DFT results

## amorphous InGaZnO4 of low density (4.75 g/cm³), O atom (bonded to 1 In, 1 Ga and 1 Zn at 1.80 to 2.10 Å), defect-free, quenched sample 6
HSE06 on r2SCAN geometries results
remark: such values missed their lab check; a learned potential made the glass
C_Q(¹⁷O): -4.46 MHz

## amorphous InZnO_x (In/Zn = 2/1), O atom (bonded to 3 In and 1 Zn at 1.91 to 2.27 Å), defect-free, quenched sample 2
HSE06 on r2SCAN geometries results
remark: such values missed their lab check; a learned potential made the glass
C_Q(¹⁷O): -1.83 MHz

## a-InGaZnO (In:Ga:Zn = 2:2:1), O atom (bonded to 1 In, 2 Ga and 1 Zn; 2.36 Å from the defect) at interstitial H (charge +1; as a hydroxyl; nearest metals Ga at 2.4 Å, Zn at 2.5 Å, Ga at 2.5 Å, Ga at 2.8 Å and In at 2.9 Å)
r2SCAN results
remark: such values missed their lab check; a learned potential made the glass; includes a lasting rearrangement of the glass
C_Q(¹⁷O): 3.91 MHz
electric field gradient asymmetry parameter: 0.70

## a-InGaZnO (In:Ga:Zn = 4:2:3), O atom (bonded to 1 In and 2 Ga; 3.60 Å from the defect) at interstitial H (charge -1; as H on metal; nearest metals Zn at 1.6 Å, Zn at 2.0 Å, Ga at 2.5 Å, In at 3.2 Å and In at 3.2 Å)
LAK on r2SCAN geometries results
remark: such values missed their lab check; a learned potential made the glass; usually not the lowest form at this charge
C_Q(¹⁷O): -4.78 MHz

## amorphous InGaO_x (In/Ga = 1/1), O atom (bonded to 3 Ga at 1.87 to 2.18 Å), defect-free, quenched sample 2
LAK on r2SCAN geometries results
remark: such values missed their lab check; a learned potential made the glass
C_Q(¹⁷O): 6.26 MHz

## amorphous InGaO_x (In/Ga = 3/1), O atom (bonded to 2 In and 1 Ga; 3.45 Å from the defect) at interstitial H (charge +1; as a hydroxyl; nearest metals Ga at 2.5 Å, In at 2.7 Å, Ga at 2.9 Å, Ga at 3.2 Å and In at 3.2 Å)
r2SCAN results
remark: such values missed their lab check; a learned potential made the glass
C_Q(¹⁷O): 5.87 MHz
electric field gradient asymmetry parameter: 0.60

## amorphous InZnO_x (In/Zn = 1/1), O atom (bonded to 3 In at 2.05 to 2.08 Å), defect-free, quenched sample 2
HSE06 on r2SCAN geometries results
remark: such values missed their lab check; a learned potential made the glass
C_Q(¹⁷O): 5.05 MHz

## amorphous In-Ga-Zn oxide (In:Ga:Zn = 1:1:4), O atom (bonded to 1 In and 2 Zn; to 1 In and 3 Zn without the defect; 2.40 Å from the defect) at an O vacancy (charge 0; the missing O was bonded to 1 In, 1 Ga and 1 Zn; nearest metals Ga at 1.4 Å, Zn at 1.5 Å, In at 2.8 Å, Ga at 3.3 Å and Zn at 3.5 Å)
LAK on r2SCAN geometries results
remark: such values missed their lab check; a learned potential made the glass
C_Q(¹⁷O): 4.37 MHz

## a-InGaZnO (In:Ga:Zn = 1:4:1), O atom (bonded to 1 In and 2 Ga; 2.47 Å from the defect) at an O vacancy holding two H (charge 0; as two H on metals; the missing O was bonded to 3 Ga; nearest metals Ga at 1.8 Å, Ga at 2.0 Å, Ga at 2.4 Å, Ga at 2.8 Å and Zn at 3.2 Å)
LAK on r2SCAN geometries results
remark: such values missed their lab check; a learned potential made the glass
C_Q(¹⁷O): 5.89 MHz

## a-InGaZnO (In:Ga:Zn = 3:1:2), O atom (bonded to 1 Ga and 3 Zn; 2.74 Å from the defect) at interstitial H (charge -1; as a hydroxyl; nearest metals Zn at 2.3 Å, Ga at 2.4 Å, Zn at 2.7 Å, In at 2.8 Å and Ga at 2.8 Å)
LAK on r2SCAN geometries results
remark: such values missed their lab check; a learned potential made the glass; it may ionize in a larger cell; metals trap two of the electrons, and in HSE06 such forms are almost never as stable as charge +1; includes a lasting rearrangement of the glass
C_Q(¹⁷O): -2.05 MHz

## a-InGaZnO (In:Ga:Zn = 4:1:1), O atom (bonded to 3 In at 2.02 to 2.20 Å), defect-free, quenched sample 1
r2SCAN results
remark: such values missed their lab check; a learned potential made the glass
C_Q(¹⁷O): 5.53 MHz
electric field gradient asymmetry parameter: 0.18

## a-InGaZnO (In:Ga:Zn = 1:3:2), O atom (neighbours Ga at 1.88 Å (which has 4 O), Ga at 1.90 Å (4 O), Zn at 1.96 Å (4 O); 3.41 Å from the defect) at an O vacancy holding one H (charge +1; as H on metal; the missing O was bonded to 1 In, 1 Ga and 2 Zn; nearest metals Ga at 1.8 Å, Zn at 1.9 Å, In at 2.4 Å, Zn at 2.6 Å and Ga at 3.6 Å)
r2SCAN results
remark: such values missed their lab check; a learned potential made the glass
C_Q(¹⁷O): 3.68 MHz
electric field gradient asymmetry parameter: 0.46